* Ti2RhNi (P4/mmm): HSE06 theoretical band gap 0.00 eV
* Zr2CB (P4mm): SevenNet-l3i5 (machine-learned potential) formation energy -0.64 eV/atom
* HfGe (P63/mmc): HSE06 (remark: doubtful: it includes the strain energy of another functional's geometry) formation energy -0.67 eV/atom
* MgLu2N (P63/mmc): PBEsol density of states within about 0.2 eV of the Fermi level 0.926 states/eV per atom
* Ta2Ru2NiCo3 (C2/m): HISS+SOC volume 12.8 Å³/atom
* NbTiMo2 (Imm2), same cell size and shape as NbWMo2: PBEsol density of states within about 0.2 eV of the Fermi level 0.897 states/eV per atom, mean Fermi velocity 4.215 10⁵ m/s, Drude plasma energy (mean over directions) 6.074 eV, resistivity times mean free path, ρλ (mean over directions) 7.523 10⁻¹⁶ Ω m²
* Mg2Zn3Se3S2 (Cm): PBEsol mean electron effective mass 0.16 m_e
* Cd2MgSeTe2 (Cm): r²SCAN (remark: without LO-TO splitting) highest zone-center phonon frequency 278 cm-1
* CaSn3O4 (P-62c): r²SCAN+D3(BJ)-ATM hole mass (harmonic mean over directions) 1.201 m_e
* Mn2BiS (C2/m): optB88-vdW net magnetic moment 2.06 μB/atom
* ordered InSe0.75S0.25 (R3m), [11-20] axis strained uniaxially by -1%: MACE-MPA-0+D3(BJ) (machine-learned potential) (remark: without LO-TO splitting) highest zone-center phonon frequency 269 cm-1
* epsilon1-copper germanide (Pmmn), biaxial ε∥ = +3%, (010) plane: PBEsol volume 12.6 Å³/atom